Calculated properties

compound & symmetry & system & theory & remark & result \\
\hline
InGaZnO4 with an amorphous structure & - & O atom (bonded to 2 In and 1 Ga; 1.56 Å from the defect) at an O vacancy (charge +2; the missing O was bonded to 1 In, 1 Ga and 1 Zn; nearest metals In at 2.2 Å, Ga at 2.4 Å, Zn at 2.7 Å, Zn at 2.8 Å and In at 3.2 Å) & DFT (r2SCAN) & not checked against measurements; a learned potential made the glass; without the cell's charged background, about 0.2 eV higher per unit of positive charge; with the core hole its sign may differ & O 1s binding energy shift in the initial-state approximation, relative to the O mean in the pristine film 0.38 eV; initial-state O 1s core-level shift (CLS) from the same atom's binding energy in the pristine structure 0.80 eV \\
gaseous GeMe3(SiMe3) & - & name: trimethyl(trimethylsilyl)germane & ωB97X-D3(BJ) & - & zero point energy (ZPE) 6.050 eV \\
nitrogen diffusion from below toward the Ru(0001) surface & - & initial state: most stable subsurface site down to 2.15 Å, final state: most stable surface site, 1.7 N atoms nm⁻² & r²SCAN+rVV10 on rescaled rev-vdW-DF2 geometries & - & overall electronic energy barrier (w/o ZPVE) 0.57 eV \\
diamond cubic Si & Fd-3m & Ti on Si's site, neutral, 1e20 defects/cm³, 300 K, relaxation-time approximation & r²SCAN + T-matrix and Boltzmann transport & this method missed its lab check & cut-off frequency below which phonon modes account for 50% of the lattice heat conduction 1.5 THz; phonon mean free path ℓ at which the normalised accumulated κ is 50% 1400 nm \\
SiOCH model surface of methylated a-SiO2 (2.8 Si-CH3/nm², 1.4 OH/nm²) & - & reaction [C4H11O3Si]* + Ru(tmm)(CO)3 → [C4H11O3Si]Ru(tmm)(CO)2* + CO (Ru(tmm)(CO)3 = tricarbonyl(trimethylenemethane)ruthenium) at a full inhibitor layer of butyltrihydroxysilane (bound by Si(nBu)(OH)3 → SiC4H11O3* + H*; 2.8 per nm²), less one molecule per cell,, A = 1.45 nm² per cell & ωB97M-V//r²SCAN+rVV10 & not checked against measurements; one patch of a glass that a learned potential made; the slab may have a lower form & ΔEr for forming the adsorbed products from the non-interacting reactants 0.49 eV; ΔE_rxn (separated reactants → separated products) 0.63 eV \\
SiH4* → SiH3* + H* on Mo(110) precovered with 1.7 (CH3)3CN/nm² & - & in-plane cell area 1.75 nm² & harmonic transition-state theory on r²SCAN+rVV10//rev-vdW-DF2 & the same calculation in rev-vdW-DF2 missed its lab check on clean surfaces' barriers; an adsorbed state may be short-lived; no saddle was found on the path & log₁₀(k_−1/s⁻¹), reverse step, per site with θ = 1 for each reacting adsorbate, T = 300 °C 9.6 \\
freestanding ZrO2 membrane with (011) faces and 8 cation layers, derived from the polar oIII polymorph (Pca2_1) & - & polar axis along c, 3 O per surface replaced by 2 F each, per 38 Å² cell & r²SCAN+rVV10 & not checked against measurements & out-of-plane distance between metal-ion layers 1 and 2, numbered from the positively poled face 1.843 angstrom; out-of-plane distance between metal-ion layers 2 and 3, numbered from the positively poled face 1.908 angstrom; out-of-plane distance between metal-ion layers 3 and 4, numbered from the positively poled face 1.789 angstrom; out-of-plane distance between metal-ion layers 4 and 5, numbered from the positively poled face 1.794 angstrom; out-of-plane distance between metal-ion layers 5 and 6, numbered from the positively poled face 1.809 angstrom; out-of-plane distance between metal-ion layers 6 and 7, numbered from the positively poled face 1.839 angstrom \\
Wulff shape of tetragonal (P42/nmc) Hf0.5Zr0.5O2 & - & indexed on the primitive cell, with water at a chemical potential of -1.0 eV from a free molecule's energy at 0 K, built from the faces (001), (100), (101), (110), (112) & r²SCAN+rVV10 & not checked against measurements & area share of the (101) faces 21 %; area share of the (001) faces 7 %; area share of the (110) faces 30 %; area share of the (100) faces 8 %; area share of the (112) faces 34 % \\
a vacancy of O at the 180° domain wall on (010) in polar orthorhombic (Pca21) HfO2 & - & with the tetragonal pattern reversed and the polar layers in register, which is locally Pbca, charge +2, defect at (0.25, 0.75, 0.25) of the non-polar parent's cell, 3-fold O site, one defect per 53 Å² of wall & r²SCAN on r²SCAN+rVV10 geometries & not checked against measurements; uncorrected for its images' field, which can attract the wall & defect–domain-wall binding energy (positive = attractive) -0.003 eV; absolute energy difference between the two domains 0.001 eV \\
β-Si3N4 (0001), clean surface & - & etch step CH3Cl(g) → CH3 (on 1 N) + Cl (on 1 Si) (CH3Cl breaking its C-Cl bond), surface area of 1.50 nm² per cell & RPBE//r²SCAN+rVV10 & not checked against measurements; the surface is metastable, as it has a lower form & E(TS) − E(adsorbed state) 1.16 eV; transition-state energy relative to the separated reactants 0.82 eV; reverse reaction barrier 2.56 eV \\
ZnO (wurtzite), Be content 25% of cation sites & - & (0001) film, -1% epitaxial strain, one Zn36Be12O48 SQS supercell & r²SCAN+rVV10 & - & effective coordination number of Zn 4.0; mean bond distance of Zn to its bonded neighbours 1.951 angstrom; effective coordination number of Be 3.9; mean bond distance of Be to its bonded neighbours 1.678 angstrom; effective coordination number of O 3.4; mean bond distance of O to its bonded neighbours 1.836 angstrom \\
zinc-blende SiGe & - & Ni diffusing interstitially, an ordered alloy, path: the lowest for long-range travel, charge 0 & DFT (r2SCAN) & not checked against measurements & energy barrier to migration with the cell volume changed hydrostatically by -1.5% 0.372 eV; energy barrier to migration with the cell volume changed hydrostatically by +1.5% 0.425 eV; minimum hopping barrier among orientations at ε_biaxial = -2% in the (001) plane 0.333 eV; minimum hopping barrier among orientations at ε_biaxial = +2% in the (001) plane 0.420 eV; minimum hopping barrier among orientations at ε = -1% under uniaxial stress σ ∥ [110] 0.378 eV; minimum hopping barrier among orientations at ε = +1% under uniaxial stress σ ∥ [110] 0.403 eV \\
silicon carbide (SiC) & P6_3mc & substitutional B on the C site at the (4,4) quadruple Shockley stacking fault on the (0001) plane, 4H polytype, Zhdanov notation read towards the Si face, charge state -1, referenced to its bulk cubic site on the lower-energy side of the polar fault & HSE06 on r²SCAN geometries (VASP) & not checked against measurements; uncertain by about 0.01 eV from the potential step across the fault & relative energy of the site with local hexagonal stacking 0.9 Å from the fault midplane on the cation-face side 0.199 eV; site energy E_site in cubic (ABC) stacking at a distance of 1.6 Å from the central plane of the fault in the anion-face direction 0.131 eV \\
gaseous RuI(CO)4 & - & name: tetracarbonyliodoruthenium & ωB97X-D3(BJ) & - & Hirshfeld spin population per carbonyl ligand 0.07 \\
Ta in place of one Pt atom 4.6 Å below the Pt(111) surface & - & - & RPBE on rescaled rev-vdW-DF2 geometries & the same calculation in rev-vdW-DF2 missed its lab check on pure metals & E_f(Ta_Pt) with respect to solid Ta and Pt -3.57 eV \\
O adatom overlayer on Ir(111) & - & in-plane cell area 1.03 nm² & RPBE//rev-vdW-DF2 & the surface itself rearranges & adlayer formation energy per adsorbate at 15.5/nm², with gas-phase O2 as the reference state -0.65 eV \\
hcp Ru(0001) / Mo-terminated A15 Mo3Si(001) junction & - & written bottom/top, 15:4 surface unit cells matched, mismatch strain up to 1.1%, each crystal twisted by 14° from the previous one (close-packed rows) & DFT (PBEsol) & the same calculation in r2SCAN missed its lab check; an idealized interface & W_adh, Mo3Si on Ru 5.37 J m⁻² \\
YPd2Sn & Fm-3m & r2SCAN structure & PBEsol + Boltzmann transport with a constant mean free path & the same calculation in r2SCAN missed its lab check; the lattice has imaginary phonons at 295 K in one or more functionals & ordinary low-field Hall coefficient RH at 295 K (negative for electrons) 3.11 ×10⁻¹⁰ m³/C \\
O interstitial in 1:1:2 (In:Ga:Zn) amorphous In-Ga-Zn oxide & - & at a site where it rests at charge 0 as a peroxide ion, with O bonded to Ga at 1.90 Å, In at 2.47 Å, and O bonded to Ga at 1.89 Å, Zn at 2.03 Å & DFT (r2SCAN) & a learned potential made the glass; not checked against measurements, and a related check on crystals missed; the RPA puts such levels lower in energy; one site in one model; includes a lasting rearrangement of the glass & (0/-2) CTL below the CBM 0.59 eV \\
amorphous In-Ga-Zn oxide (In:Ga:Zn = 2:2:1) & - & O atom (bonded to 1 In and 2 Ga at 1.84 to 2.34 Å), defect-free, quenched sample 1 & DFT (r2SCAN) & such values missed their lab check; a learned potential made the glass & nuclear quadrupole coupling constant C_Q of ¹⁷O 4.50 MHz; quadrupolar asymmetry parameter ηQ 0.68 \\
the gas-phase dissociative electron attachment e⁻ + WO2Et2 → WO2Et + C2H5⁻ & - & - & B2GP-PLYP-D3(BJ)//ωB97X-D3(BJ) & not checked against measurements & thermochemical threshold Eth(0 K) 3.62 eV \\
wurtzite CoO(0001) with 5.7 bridging OH per nm² (a model of cobalt's native oxide) & - & reaction [C5H7O2]* + MoCl5 → Cl* + [C5H7O2]MoCl4* at a full inhibitor layer of acetylacetone (enol) (bound by Hacac + OH* → C5H7O2* + H2O; 2.8 per nm²), 1.40 nm² cell & rev-vdW-DF2//r²SCAN+rVV10 & not checked against measurements; this method nearly closes the oxide's gap & ΔEr for forming the adsorbed products from the non-interacting reactants -1.74 eV \\
an O vacancy with added NH near the interface of amorphous SiO2 on amorphous InGaZnO4 (model 2) & - & 2.3 Å into the amorphous InGaZnO4 from interface 1 & hybrid DFT (HSE06) & one site in one model; the passivant doesn't stay bonded at the defect; includes a wider rearrangement of the stack; an unsure charge correction; this method missed its lab check & E(+4/+3) − EV, with EV of amorphous InGaZnO4 1.05 eV; E(+3/+2) − EV, with EV of amorphous InGaZnO4 1.54 eV \\
amorphous In-Ga-Zn-O (In:Ga:Zn = 4:2:3) & - & O atom (bonded to 2 In, 1 Ga and 1 Zn; to 2 In and 1 Zn without the defect; 3.06 Å from the defect) at an O vacancy holding two H (charge +2; as one H on metal and a hydroxyl; the missing O was bonded to 4 In; nearest metals In at 2.1 Å, In at 2.3 Å, In at 2.6 Å, In at 2.6 Å and In at 3.3 Å) & DFT (r2SCAN) & such values missed their lab check; a learned potential made the glass; the sign means little, as η is near 1 & nuclear quadrupole coupling constant C_Q of ¹⁷O -2.05 MHz; quadrupolar asymmetry parameter ηQ 0.99 \\
Nb3In & Pm-3n & r2SCAN structure & LAK + Boltzmann transport with a constant mean free path & the same calculation in r2SCAN missed its lab check; the lattice has imaginary phonons at 295 K in one or more functionals; the mean Hall coefficient's sign depends on the scattering that is assumed & ordinary low-field Hall coefficient RH at 295 K (negative for electrons) -0.616 ×10⁻¹⁰ m³/C \\
gas-phase dissociation AlH(SMe) → AlH + SMe & - & - & CCSD(T)//ωB97X-D3(BJ) & not checked against measurements & BDE at 0 K 2.36 eV \\
single Pt atom on freestanding pristine monolayer GaSe & - & at the saddle point for penetration through the sheet & r²SCAN+rVV10 & - & energy required to deform the sheet 2.60 eV \\
SiGe (F-43m) with In on 3.7% of the Si sites (8.7×10²⁰ cm⁻³) & - & ordered alloy, periodic array of neutral dopants, at the undoped r2SCAN lattice, no spin-orbit coupling & HSE06 on r²SCAN geometries & not checked against measurements & band velocity at the Fermi surface normalized to the undoped band's (corrected for the dopant array's band folding) 0.99; band-unfolding weight on the Fermi surface 73 %; In contribution to the band at the Fermi level 9.4 %; site-projected band weight at the Fermi surface (replaced atom, before doping) 1.5 % \\
Ga dangling bond back-bonded to three N atoms near the Al2O3/Al0.25Ga0.75N(0001) interface & - & 0.9 Å into the Al0.25Ga0.75N from interface 1, the Ga face, (0001), of Al0.25Ga0.75N against Al2O3, total charge 0, reaction: Ga• + HCl → Ga-Cl + H & HSE06 + transition-state theory with a kT/h prefactor & one path at one site in one model; not checked against measurements & common logarithm of the zero-point-corrected back-reaction rate in s⁻¹ at 125 °C 5.2; common logarithm of the zero-point-corrected back-reaction rate in s⁻¹ at 400 °C 8.6 \\
reconstructed fluorinated rutile TiO2(110) surface with terminal and bridging F, after adsorption of 1.7 HF/nm² & - & reaction HF(g) → HF(surface, split or whole), surface area of 1.15 nm² per cell & RPBE//r²SCAN+rVV10 & not checked against measurements; a rebuilt layer, which a real surface needn't reach; sensitive to the slab's thickness & mean energy change of the reaction on going from zero to this coverage -0.53 eV; average ΔE of reaction over the coverage range from 0.9 per nm² to the present coverage -0.83 eV \\
hydroxylated β-Ga2O3(010) slab with initial terminal and bridging OH densities of 5.8 and 5.8 nm⁻², respectively, and Cl in place of 2.9 OH per nm² & - & reaction OH(surface) + HCl(g) → Cl(surface) + H2O(g), surface area of 1.37 nm² per cell & RPBE//r²SCAN+rVV10 & not checked against measurements & mean energy change of the reaction on going from zero to this coverage -0.52 eV; average ΔE of reaction over the coverage range from 0.7 per nm² to the present coverage -0.51 eV \\
electron-impact ion-pair formation from gas-phase MgBr(NH2) giving Mg(NH2)⁺ and Br⁻ & - & - & PBE0-D3(BJ)//ωB97X-D3(BJ) & not checked against measurements & thermochemical threshold Eth(0 K) 8.08 eV \\